formula; space group; case; theory; result
VRu4Ga3; I4/mmm; -; r²SCAN; cell volume per atom 13 Å³ per atom
TaZn2Al; P4/mmm; (111) surface; RPBE; RPBE ΔE_ads(*O) -1.52 eV